DFT results

| compound | symmetry | case | theory | remark | ionization energy [eV] |
|---|---|---|---|---|---|
| KCs₂I₃ | - | (11-20) film, around 10 Å thick, {110} surface in the parent cubic setting, substitutional Na on the outermost Cs sites | DFT (r2SCAN) | - | 5.65 |
| WHfO₄(110) surface | I4₁md | 9.6 Å thick film | WC | - | 4.17 |
| Cd₃Mg₂Se₂Te₃(010) surface | Cm | 6.7 Å thick film | BEEF-vdW | - | 5.75 |
| Sc2SbAsSTe5 | - | sheet | DFT (r2SCAN) | doubtful | 5.08 |
| CaZrO3 | R3c | (11-20) surface, 5.6 Å film | DFT (r2SCAN) | - | 5.89 |
| HfTiS2Se2 | P2/m | sheet, 1 layer | r2SCAN+D3(BJ) | - | 5.78 |
| HfTeH₂(112̄0) surface | R3m | 8.9 Å thick film | DFT (r2SCAN) | - | 4.99 |
| NaRuPb2O6 | P21/c | (001) surface, 4.0 Å film | hybrid DFT (HSE06) | - | 6.07 |
| NiCs₂Po₂(010) surface | Immm | 4.2 Å thick film | DFT (r2SCAN) | - | 3.36 |
| Al₂BaTe₄(100) surface | P4/nbm | 4.2 Å thick film | DFT (LDA) | - | 5.41 |
| ThNI | P4/nmm | sheet, 3-layer-thick film | MS2 | - | 6.10 |
| MoZnN₂(112̄0) surface | P6₃mc | 7.2 Å thick film | HSEsol | - | 4.32 |